| compound | case | functional | remark | result |
|---|---|---|---|---|
| a-SiO2 between two Ru(0001) contacts (1.1 extra O/nm²) | Si atom (bonded to 3 O at 1.60 to 1.62 Å and 1 F at 1.61 Å; bonded to the added F; 2.9 Å into the amorphous SiO2 from the electrode's outer plane) at F on O's site (2.4 Å into the amorphous SiO2 from the electrode's outer plane) in a stack | PBEsol ΔSCF on r²SCAN geometries | atoms' shifts narrowly missed their lab check; one small model of the interface; the oxide's binding energies are probably too high | Si 2p BE (vs. E_F, calibrated to one measured line) 103.02 eV |
| lone molybdenum atom on a free-standing one-layer 1H-WS2 membrane with one vacant S column (two S atoms missing) | where it lands | r²SCAN+rVV10 | - | Mo Bader charge 0.52 e; Hirshfeld spin moment of Mo 1.75 μB; total magnetization 2 μB; nearest-neighbour Mo–W distance 2.60 Å |
| monoclinic (P21/c) HfO2 with Ce on 6.25% of the cation sites | clamped to the polar phase's (111) plane at -2% biaxial strain, in its own lowest orientation, one quasi-random Hf30Ce2O64 cell | r²SCAN+rVV10 | the monoclinic phase is strongly distorted | effective coordination number of cerium 6.4; mean bond length of cerium atoms 2.246 Å; effective coordination number of hafnium 6.4; mean bond length of hafnium atoms 2.111 Å; effective coordination number of oxygen 3.2; mean bond length of oxygen atoms 2.121 Å |
| a shorted capacitor of tetragonal (P4mm) PbTiO3 (001) between RuO2-ended SrRuO3(001) electrodes | 17 cation planes thick, ending in PbO, at -3% biaxial strain, cubic perovskite SrRuO3 strained to fit the film, abrupt single-domain model, planes counted from the interface that the polarization points away from | r²SCAN+rVV10 | not checked against measurements | avg. cation Bader charge, cation plane no. 13 1.43 e; avg. cation Bader charge, cation plane no. 14 2.27 e; avg. cation Bader charge, cation plane no. 15 1.43 e; avg. cation Bader charge, cation plane no. 16 2.26 e; avg. cation Bader charge, cation plane no. 17 1.41 e |